formula & theory & remark & result \\
\hline
step Al(CH$_{3}$CH(CH$_{2}$)CH$_{3}$)F$_{2}$* → AlF$_{2}$* + CH$_{3}$CH(CH$_{2}$)CH$_{3}$* on the Al/Co-terminated CoAl(110) surface & harmonic transition-state theory on RPBE//rev-vdW-DF2 & an earlier saddle may be higher; no saddle was found on the path & log10 k$_{f}$(200 °C) in s⁻¹ 9.3; log10 k$_{f}$(300 °C) in s⁻¹ 10.1; log10 k$_{f}$(400 °C) in s⁻¹ 10.6; log10 of the reverse rate constant in s⁻¹ at 300 °C, per site at unit coverages 8.0; log10 of the reaction probability per incident gas molecule at 300 °C -2.1 \\
dissociation of adsorbed CH$_{3}$CH into adsorbed CH$_{2}$CH and H on Co(0001) & harmonic transition-state theory on rev-vdW-DF2 & this method missed its lab check on barriers & log10 k$_{f}$(200 °C) in s⁻¹ 9.4; log10 k$_{f}$(300 °C) in s⁻¹ 9.9; log10 k$_{f}$(400 °C) in s⁻¹ 10.3; log10 of the reverse rate constant in s⁻¹ at 300 °C, per site at unit coverages 8.4 \\
reaction SiCH3* + H* → CH4* + Si* on Si-terminated MnP-type RhSi(011) (axes b < a < c) & harmonic transition-state theory on rev-vdW-DF2 & this method missed its lab check on barriers & log10 of the forward rate constant in site⁻¹ s⁻¹ at 200 °C and unit coverages -5.4; log10 of the forward rate constant in site⁻¹ s⁻¹ at 300 °C and unit coverages -2.2; log10 of the forward rate constant in site⁻¹ s⁻¹ at 400 °C and unit coverages 0.0; log10 of the reverse rate constant in s⁻¹ at 300 °C, per site at unit coverages -3.1 \\
dissociation of adsorbed BOH into adsorbed OH and B on Ru(0001) & harmonic transition-state theory on rev-vdW-DF2 & this method missed its lab check on barriers & log10 k$_{f}$(200 °C) in s⁻¹ -7.7; log10 k$_{f}$(300 °C) in s⁻¹ -4.3; log10 k$_{f}$(400 °C) in s⁻¹ -2.0; log10 of the reverse rate constant in s⁻¹ at 300 °C, per site at unit coverages 5.6 \\
SiH$_{3}$CH$_{3}$* → CH$_{3}$* + SiH$_{3}$* on the Sc/Si-terminated ScSi(010) surface (lattice parameters c < a < b) & harmonic transition-state theory on rev-vdW-DF2 & this method missed its lab check on barriers & log10 k$_{f}$(200 °C) in s⁻¹ 7.2; log10 k$_{f}$(300 °C) in s⁻¹ 8.3; log10 k$_{f}$(400 °C) in s⁻¹ 9.0; log10 of the reaction probability per incident gas molecule at 300 °C 0.0 \\
breakdown of CHNH$_{2}$ already adsorbed on Al/Ni-terminated NiAl(110) into NH$_{2}$* and CH* & harmonic transition-state theory on optB88-vdW//rev-vdW-DF2 & the same calculation in rev-vdW-DF2 missed its lab check on barriers & log10 k$_{f}$(200 °C) in s⁻¹ 4.8; log10 k$_{f}$(300 °C) in s⁻¹ 6.4; log10 k$_{f}$(400 °C) in s⁻¹ 7.6; log10 of the reverse rate constant in s⁻¹ at 300 °C, per site at unit coverages 1.1 \\
Si(CH$_{3}$)(CHCH$_{2}$)(ads) → SiCHCH$_{2}$(ads) + CH$_{3}$(ads) on Al-terminated theta-CuAl$_{2}$(001) & harmonic transition-state theory on r2SCAN+rVV10//rev-vdW-DF2 & the same calculation in rev-vdW-DF2 missed its lab check on barriers & log10 k$_{f}$(200 °C) in s⁻¹ 0.2; log10 k$_{f}$(300 °C) in s⁻¹ 2.4; log10 k$_{f}$(400 °C) in s⁻¹ 3.9; log10 of the reverse rate constant in s⁻¹ at 300 °C, per site at unit coverages 6.3 \\
reaction Al(EtCp)(CH3)* → Al(EtCp)* + CH3* on Al/Ir-terminated IrAl(110) & harmonic transition-state theory on rev-vdW-DF2 & this method missed its lab check on barriers; close to its periodic image, so may depend on the cell's size; a lower path, on which other bonds change too, may exist; a much lower path may exist & log10 k$_{f}$(200 °C) in s⁻¹ -6.7; log10 k$_{f}$(300 °C) in s⁻¹ -3.5; log10 k$_{f}$(400 °C) in s⁻¹ -1.3; log10 of the reverse rate constant in s⁻¹ at 300 °C, per site at unit coverages -1.4 \\
dissociation of SiF* into F* and Si* on Si-terminated C54 TiSi$_{2}$(111) & harmonic transition-state theory on r2SCAN+rVV10//rev-vdW-DF2 & the same calculation in rev-vdW-DF2 missed its lab check on barriers; the surface itself rearranges & log10 k$_{f}$(200 °C) in s⁻¹ 2.0; log10 k$_{f}$(300 °C) in s⁻¹ 3.9; log10 k$_{f}$(400 °C) in s⁻¹ 5.2; log10 of the reverse rate constant in s⁻¹ at 300 °C, per site at unit coverages 4.4 \\
surface reaction CH$_{3}$OH(ads) + Br(ads) → CH$_{3}$O(ads) + HBr(ads) on Mo(111) & harmonic transition-state theory on RPBE//rev-vdW-DF2 & - & log10 of the forward rate constant in site⁻¹ s⁻¹ at 200 °C and unit coverages -0.9; log10 of the forward rate constant in site⁻¹ s⁻¹ at 300 °C and unit coverages 1.6; log10 of the forward rate constant in site⁻¹ s⁻¹ at 400 °C and unit coverages 3.4; log10 of the reverse rate constant in s⁻¹ at 300 °C, per site at unit coverages 13.1 \\
decomposition of adsorbed CHOH to adsorbed CH and adsorbed OH on the Rh(111) surface & harmonic transition-state theory on rev-vdW-DF2 & this method missed its lab check on barriers & log10 k$_{f}$(200 °C) in s⁻¹ 7.1; log10 k$_{f}$(300 °C) in s⁻¹ 8.1; log10 k$_{f}$(400 °C) in s⁻¹ 8.8; log10 of the reverse rate constant in s⁻¹ at 300 °C, per site at unit coverages 2.5 \\
bond cleavage in MoNCl* yielding MoN* and Cl* on the Mo/N-terminated (001) facet of β-phase Mo$_{2}$N & harmonic transition-state theory on RPBE//rev-vdW-DF2 & the saddle has no imaginary mode on a rigid slab & log10 k$_{f}$(200 °C) in s⁻¹ 1.8; log10 k$_{f}$(300 °C) in s⁻¹ 3.7; log10 k$_{f}$(400 °C) in s⁻¹ 5.0; log10 of the reverse rate constant in s⁻¹ at 300 °C, per site at unit coverages 10.9 \\